At the r²SCAN level, Hf_{Ni} in beta-NiMn (substitution level 1/16) shows a DOS within ~0.4 eV of E_F of 0.477 states/eV per atom, a DOS spin polarization near E_F of -30.31 %, a total magnetic moment per cell of 72.58 μ_B and a highest spin magnetic moment among all atomic sites of 3.840 μ_B.
At the PBEsol level, Rb_{Sr} (4-fold site) in orthorhombic SrHfO₃ (Cmcm, no. 63) (substitution level 1/8) shows a ΔE_sub of 4.72 eV.
According to BLYP, the (110) surface of BaSrZnP2 (Cmc21) (8.2 Å film) has a calculated direct gap E_g,dir of 1.542 eV.
According to SCAN+rVV10, V_{Sb}× (next to 3 Al and 1 Ga) in rhombohedral Ga₄Al₃Sb₇ (R3, no. 146) (periodic cell with 28 atoms) has a calculated largest spacing between adjacent energy levels near the Fermi level of 0.563 eV and a calculated energy separation between the highest filled and lowest empty states of 0.000 eV.
According to HSE06, orthorhombic InAl₂AsSb₂ (Imm2, no. 44) has a calculated direct gap E_g,dir of 1.470 eV and a directionally averaged hole effective mass (harmonic mean) of 0.192 m0.
According to HSE06, Te_{Se} in tetragonal Bi₂O₂Se (I4/mmm, no. 139) (doped with 7.69% tellurium) has a calculated largest spacing between adjacent energy levels near the Fermi level of 1.042 eV and a calculated energy separation between the highest filled and lowest empty states of 1.042 eV.
At the HSE06 level, a (10-10)-oriented surface of rhombohedral Cu₂Sb₃ (R-3c, no. 167) (8.1-Å-thick slab) (remark: doubtful: it includes the strain energy of another functional's geometry) shows a surface energy of 0.44 J m⁻².
According to r²SCAN, cubic Mo₁₂NiPtGa₂ (Fm-3, no. 202) has a volume per atom of 15.0 Å3/atom.
At the r²SCAN level, Au_{Cd} in hexagonal Mg₂Ag₃Cd₃ (P-6m2, no. 187) (substitution level 1/9) shows a ΔE_sub of -0.71 eV.
According to r2SCAN+D3(BJ)-ATM, a (1 1 0)-oriented surface of orthorhombic SrScAgSSe₂ (Cmcm, no. 63) (11.5-Å-thick slab) has an EA of 3.43 eV.
According to HSE06, monoclinic Ir₂SbAsTe₂ (P2₁, no. 4) has an average distance between As and its 4 nearest neighbours of 2.565 Å and an average distance between Sb and its 4 nearest neighbours of 2.636 Å.
At the r²SCAN level, monoclinic Sc₆Te₃S₂ (C2, no. 5) shows an average distance between S and its 6 nearest neighbours of 2.576 Å and an average distance between Te and its 6 nearest neighbours of 2.908 Å.
According to r²SCAN, a (1 1 1)-oriented surface of cubic Ba₂OsH₆ (Fm-3m, no. 225) (9.2-Å-thick slab) has a calculated VBM–CBM gap of 1.96 eV.
According to HISS, trigonal Pt₃Bi₄Te₂ (P31m, no. 157) has a calculated VBM–CBM gap of 0.00 eV.
According to vdW-DF2, HfCu4Zn4 (I4/mmm) (remark: doubtful: it includes the strain energy of another functional's geometry) has an E_f of 0.04 eV atom⁻¹.
According to r²SCAN, monoclinic Sc₃Se₂S₂ (C2/m, no. 12) has a volume per atom of 21.4 Å3/atom.
At the MS-B86bl level, V_{Zr}× in rhombohedral ZrTi₄N₂ (R-3m, no. 166) (relative to the pure elements, supercell of 28 atoms) (remark: doubtful: it includes the strain energy of another functional's geometry) shows a formation enthalpy of 1.23 eV.
At the r²SCAN level, P substituting for N (4-fold site) in Nb4N5 (I4/m) (5% P) shows a lattice parameter along the a axis of 6.985 Å, a unit-cell parameter c of 4.274 Å, an average distance from the impurity site to the 4 nearest atoms of 2.320 Å and a volume change per atom of 2.893 %.
At the TM level, a (0001)-oriented surface of rhombohedral IrCo₂Al₄ (R-3m, no. 166) (12.9-Å-thick slab) shows a DOS within ~0.2 eV of E_F of 0.621 states/eV per atom.
According to Stillinger-Weber (force field), CdZnS2 (Cm) has a volume per atom of 22.2 Å3/atom.
At the r²SCAN level, a (1 0 0)-oriented surface of tetragonal CoNi₂Cu (I4/mmm, no. 139) (5.2-Å-thick slab) shows a DOS within ~0.2 eV of E_F of 0.898 states/eV per atom, a DOS spin polarization near E_F of -68.73 % and a highest spin magnetic moment among all atomic sites of 2.094 μ_B.
According to PBEsol, orthorhombic Ag₃Sb (Pmmn, no. 59) has a DOS within ~0.4 eV of E_F of 0.247 states/eV per atom.
At the r²SCAN level, orthorhombic Sr₂Ir₂CuSi₃ (Amm2, no. 38) shows a DOS within ~0.2 eV of E_F of 0.420 states/eV per atom.
At the r²SCAN level, the (110) surface of Zr3Mn2Zn (P4/mmm) (4.5 Å film) shows an E_vac − E_F of 3.96 eV.